CaAuAl in P4/nmm, No. 129 | DFT (PBEsol) | volume 21.7 Å³ per atom
KNaZnTe2 in I-4m2 | r2SCAN meta-GGA | volume 31.5 Å³ per atom